Calculated properties

compound, space group, case, functional, formation energy [eV per atom]
HgCuAgGeS4, I-4, -, r²SCAN+rVV10, -0.3
IrSc15Mg8O32, R-3m, -, r²SCAN0, -3.5
Y3GeN2, P63/mmc, no spin, r²SCAN+rVV10, -1.6
CdBi4Se7, P-3m1, no spin, r²SCAN+D4, -0.5
Ni2FeO4, Fd-3m, -, DFT-r2SCAN, -1.4
In2AgY, I4/mmm, -, r²SCAN+rVV10, -0.5
ordered MgSe0.5S0.5, R-3m, -, r²SCAN+rVV10, -1.6
AlBi7Ge8Te20, P3m1, -, r²SCAN+D4, -0.2
Fe5B2P, I4/mcm, -, DFT-r2SCAN, -0.3
BiRhBa, Pnma, -, DFT-r2SCAN, -0.6
Sn2Rb2Te3, P21/c, -, r²SCANh, -0.7
Ni6TaTi, P-6m2, -, DFT-r2SCAN, -0.4
GaCd2CuS4, Cm, -, DFT-r2SCAN, -0.7
TlYW2O8, C2/c, -, DFT-r2SCAN, -2.6
Al4Hf3C6, R-3m, -, DFT-r2SCAN, -0.6
Zr5ScN6, C2/m, -, DFT-r2SCAN, -2.0
Rb3AgNb4P8O32, P1, -, DFT-HSE06, -2.4
Hg8PdAs15, P1, -, r²SCAN+rVV10, 0.0
Cu4Sc3Si4, Immm, -, r²SCAN+rVV10, -0.7
AlGa2N3, Cmc21, -, r²SCAN+rVV10, -1.0
LaLi4P2, R-3m, -, DFT-r2SCAN, -1.0
CaPt2Zn4, I4/mmm, -, DFT-r2SCAN, -0.5
Hf16CrSc7N16, Fmmm, -, DFT-r2SCAN, -1.5
Hf5ScN6, R-3m, -, DFT-r2SCAN, -2.0